Simulation summary

| crystal | symmetry | theory | remark | volume [Å3/atom] |
|---|---|---|---|---|
| KBiSTe | R3m, No. 160 | HSE | - | 32 |
| CsRb3Gd4Se8 | R-3m, No. 166 | PET-OMat-S (machine-learned potential) | - | 32 |
| In4Al3N7 | Imm2, No. 44 | PET-OMAD-S (machine-learned potential) | - | 13 |
| HoB12 | Fm-3m | PBEsol+U | - | 8 |
| Cu2CdSiSe4 | Aem2, No. 39 | GGA-PBEsol | - | 22 |
| Nb4WAl | C2/m | HSE | - | 17 |
| Rh2Cu3Ni3Pd4 | I4/mmm | PET-OMat-S (machine-learned potential) | - | 13 |
| Hf5S5Se3Te2 | Cm | rVV10 | - | 25 |
| MgSc4Ag5 | P4/mmm, No. 123 | PET-OMat-S (machine-learned potential) | - | 20 |
| Cd4ZnS3Se2 | Cm, No. 8 | PET-OMAD-S (machine-learned potential) | - | 25 |
| Sc4AgZn | P4/mmm | r²SCAN | - | 21 |
| Pb2SeBr2 | R-3m, No. 166 | rev-vdW-DF2 | doubtful: it relaxed to a cell whose proportions differ from the given one's by over 8% | 33 |